According to DFT-PBEsol, CdIn2SiAs4 [I-42m] has an energy of formation of -0.1 eV per atom. According to vdW-DF3-opt1, ReSTe [F-43m] has an energy of formation of -0.5 eV per atom. At the DFT-r2SCAN level, NaSe [Immm] shows an energy of formation of -0.9 eV per atom. When NaSe (P-62m) is measured, the formation enthalpy is -194.2 kJ/mol, or -1.006 eV/atom. At the DFT-r2SCAN level, NbWHfC<sub>3</sub> [I4mm] shows an energy of formation of -0.5 eV per atom. At the SevenNet-l3i5 (machine-learned potential) level, ordered La<sub>2</sub>Al<sub>2</sub>Se<sub>0.5</sub>S<sub>0.5</sub> [C2/m] shows an energy of formation of -1.1 eV per atom. According to r2SCAN+rVV10, V<sub>2</sub>TiSiC<sub>4</sub> [Pmm2] has an energy of formation of -0.1 eV per atom. According to PET-OMat-S (machine-learned potential), WTi<sub>5</sub> [P4/mmm] has an energy of formation of 0.1 eV per atom. At the SCAN level, HgLiCsTe<sub>2</sub> [Cmme] (remark: doubtful: it includes the strain energy of another functional's geometry) shows an energy of formation of -0.9 eV per atom. According to optB86b-vdW, InGaAsSb [P21/m] (remark: doubtful: it includes the strain energy of another functional's geometry) has an energy of formation of 0.0 eV per atom. At the SCAN level, Ba2Ca2P2O [I4/mmm] shows an energy of formation of -1.9 eV per atom. At the DFT-r2SCAN level, In<sub>5</sub>ZrMg<sub>2</sub> [C222] shows an energy of formation of -0.1 eV per atom. At the RPA@r2SCAN level, Sc<sub>2</sub>MgO [R3m] (remark: doubtful: it includes the strain energy of another functional's geometry) shows an energy of formation of -1.5 eV per atom. According to DFT-r2SCAN, Nb<sub>2</sub>PbO<sub>6</sub> [C2/m] has an energy of formation of -2.6 eV per atom. According to DFT-PBEsol, In3Ga2AsP4 [R3m] has an energy of formation of -0.2 eV per atom. According to DFT-r2SCAN, IrLuSi<sub>3</sub> [I4mm] has an energy of formation of -0.7 eV per atom. At the DFT-HSE06 level, Sn<sub>2</sub>Pb<sub>3</sub>BeTe<sub>6</sub> [C2/m] (remark: doubtful: it includes the strain energy of another functional's geometry) shows an energy of formation of -0.3 eV per atom.